LuRu [Pm-3m] by PBEsol + Boltzmann transport with electron-phonon scattering (remark: the same calculation in r2SCAN missed its lab check) => phonon-limited resistivity at 295 K 9.19 μΩ cm, electron mean free path at 295 K, as ρλ over the phonon-limited resistivity 7.09 nm
monoclinic ZrO<sub>2</sub> [P2<sub>1</sub>/c], W-for-Zr substitution, spin-polarized, total moment 1 μB at charge state +1 and 2 μB at charge state 0 by HISS (remark: this method missed its lab check) => transition level above valence band (+1/0) 3.95 eV, transition level below conduction band (+1/0) 2.19 eV
Mo substituting for Al at the Σ3 (111)[1-10] symmetric tilt grain boundary in CsCl-type NiAl, one solute atom per 0.57 nm² by DFT (PBEsol) (remark: not checked against measurements) => Rice-Wang change in the work of separation per solute atom (negative if embrittling) (solute left where the cleavage finds it) 1.46 eV
bare MgO(100) surface, surface Mg atom (bonded to 3 O, and to F of the adsorbate; 0.6 Å above the adsorbate-free surface's top heavy atom) beside reacted F2 (split into 2 × F (on Mg)), adsorbate coverage of 0.71 per nm² by r²SCAN+rVV10 (remark: other products may be lower) => shortest bond length Mg-O 2.00 Å, longest bond length Mg-O 2.13 Å, bond length Mg-F (to the adsorbate) 2.01 Å
amorphous In-Ga-Zn oxide (In:Ga:Zn = 3:1:2), Ga atom (bonded to 4 O at 1.85 to 1.90 Å), defect-free, quenched sample 6 by LAK on r²SCAN geometries (remark: such values missed their lab check; a learned potential made the glass) => quadrupole coupling C_Q of ⁷¹Ga 14.4 MHz
As2Se3 [C2/m], Zn on As's site, on the 4i site with 6 Se neighbours at a mean 2.68 Å by r²SCAN+rVV10 => Bader charge of the Zn atom (defect charge -1) 0.82 e
bare monoclinic HfO2(001), surface Hf atom (bonded to 4 O, and to C of the adsorbate; 0.8 Å below the adsorbate-free surface's top heavy atom) beside reacted AlMe3 (split into C2H6Al (on Hf and O) and CH3 (on Hf)), coverage 0.95 per nm² by PBEsol ΔSCF on r²SCAN+rVV10 geometries (remark: its lab check passed, but had no case like this; the surface is metastable, as it has a lower form; its calibration, in a metal, may not carry over; other products may be lower; less sure for a transition metal in a compound) => core-level Hf 4f7/2 binding energy (from the vacuum level of the adsorbate-free surface, calibrated to one measured line) 21.47 eV
the reaction Rh(cod)(Cp)* → Rh(cod)* + (Cp)* on Rh(111) precovered with 10.2 H per nm², 1.57 nm² cell, cod: 1,5-cyclooctadiene by harmonic transition-state theory on r²SCAN+rVV10//rev-vdW-DF2 (remark: the same calculation in rev-vdW-DF2 missed its lab check on clean surfaces' barriers; any barrier to entering the layer is left out; the saddle is mainly another motion than the bond's breaking; the slab's lower magnetic state isn't used; may be too fast, as any rise to the separated fragments isn't counted) => log10 of the reaction probability per collision from the gas (300 °C, if the layer doesn't block it) 0.0
fcc iridium (111) surface with one adsorbed fluorine atom per cell, slab supercell with a 102 Å² surface area per side by DFT (r2SCAN) => mean Ir-F bond length between added atoms and the substrate 1.94 Å
CH3NHCHCH2 adsorbed on Ni(111) by detailed balance with unit sticking on optB88-vdW//rev-vdW-DF2 (remark: the same calculation in rev-vdW-DF2 missed its lab check on binding energies) => log10 of the desorption rate constant in s⁻¹ (200 °C) 2.5, log10 of the desorption rate constant in s⁻¹ (300 °C) 5.2, log10 of the desorption rate constant in s⁻¹ (400 °C) 7.0
the gas-phase dissociative ionization e⁻ + InCl(NH2) → InCl + NH2⁺ + 2 e⁻ by ωB97M-V//ωB97X-D3(BJ) (remark: not checked against measurements) => thermochemical threshold energy at 0 K 12.04 eV
an isolated pair of neutral Cl and Y atoms, lowest electronic state found, head-on collision, by centre-of-mass energy by scalar-relativistic ωB97M-V (remark: not checked against measurements) => distance of closest approach (at 1 eV) 1.766 Å, distance of closest approach (at 3 eV) 1.707 Å, distance of closest approach (at 10 eV) 1.564 Å, distance of closest approach (at 30 eV) 1.351 Å, distance of closest approach (at 100 eV) 1.057 Å, distance of closest approach (at 300 eV) 0.795 Å
zinc-blende GaAs [F-43m], P on Ga's site, neutral by DFT (PBEsol) (remark: from a small supercell, whose images affect the defect strongly; the force constants are rough) => stretching force constant between P and As (the 4 nearest As) 3.4 eV/Å²
B at the coincidence interface of Ru(0001) with Si-terminated 3C-SiC(111), one solute atom per 0.76 nm², matched at 4:3 surface cells, rotated by 30°, SiC strained by 1.4% and 1.4% by RPBE (remark: not checked against measurements; an idealized interface, with no sites tried inside the SiC) => segregation energy from an interstitial site in bulk Ru (negative if bound) (most stable site) -1.30 eV
product complex of the gas-phase reaction Si(CH3)3(N(CH3)2) + HOSiH2OSiH2OH → Si(CH3)3(OSiH2OSiH2OH) + HN(CH3)2, singlet; second reactant: a molecular model of a pair of neighbouring silanols; surface modeled: silica by ωB97X-D3(BJ) => Si-N distance (bond that the reaction breaks) 4.03 Å, Si-N Mayer bond order (bond that the reaction breaks) 0.00, H-O distance (bond that the reaction breaks) 2.35 Å, H-O Mayer bond order (bond that the reaction breaks) 0.02, Si-O distance (bond that the reaction forms) 1.67 Å, Si-O Mayer bond order (bond that the reaction forms) 1.00
AlN(0001), with NH2 on three in four of the top Al atoms and NH3 on the rest, MoO2Br2 adsorbed, 1.00 nm² cell, gas at 10 Pa by transition-state theory on ωB97M-V//r²SCAN+rVV10 (remark: not checked against measurements; includes a surface proton's move; the polar slab has an unscreened field) => log10 of the equilibrium fractional coverage by the intact molecule, ignoring reactions (250 °C) -9.6